First-principles data

compound	case	theory	off-center displacement of Ni [Å]
wurtzite gallium mononitride	Ni_Ga, neutral, 3 unpaired electrons	r2SCAN	0.01